DFT results

α-cristobalite SiO2(101) with 4.9 single silanols per nm², reaction O-Si(nPr)(OMe)2* + H → O-Si(nPr)(OMe)* + MeOH (ligand's removal by a hydrogen atom; following O-H* + Si(nPr)(OMe)3 → O-Si(nPr)(OMe)2* + MeOH; the grafted Si is bonded to one O of the surface), 1.63 nm² cell by r²SCAN+rVV10 → Bader net atomic charge on the reacting Si atom, transition state 2.90 e, Bader net atomic charge on the reacting O atom, transition state -1.29 e, Bader net atomic charge on the reacting H atom, transition state 0.30 e
amorphous Si3N4 with 4.3 NH2 and 4.3 NH per nm², reaction SiH2I2 → SiH2I* + I*, 1.16 nm² cell by r²SCAN+rVV10 (remark: one patch of a glass that a learned potential made; the slab has a lower form) → Bader net atomic charge of the reacting Si at the saddle point 2.51 e, Bader net atomic charge of the reacting I at the saddle point -0.62 e